| Compound | Case | Theory | Remark | Result |
|---|---|---|---|---|
| hydroxylated (101) surface of α-cristobalite SiO2, 4.9 OH nm⁻², all single silanols | reaction O-SiMe3* + ZnEt2 → O-ZnEt* + SiMe3Et (inhibitor's displacement; following O-H* + SiMe3(NMe2) → O-SiMe3* + HNMe2; the grafted Si is bonded to one O of the surface), lateral cell area of 1.63 nm² | RPBE//r2SCAN+rVV10 | not checked against measurements | activation barrier (from the adsorbed state) 2.42 eV; transition-state energy (relative to the separated reactants) 2.87 eV; reverse barrier (from the adsorbed products) 2.28 eV; overall barrier (largest rise from any state to a later one, desorption included) 2.87 eV |
| Si(100)-(2×1):H with one H per dimer atom | reaction MoO2Cl2 → MoO2Cl* + Cl* (opening one of the surface's Si-Si bonds), slab cell with a surface area of 1.18 nm² | HSE06-D3(BJ)//r2SCAN+rVV10 | r2SCAN+rVV10 missed its lab check on barriers; a lower path may exist; a lower, reacted state exists; a spin crossing wasn't calculated; other bonds change too | activation barrier (from the adsorbed state) 1.16 eV |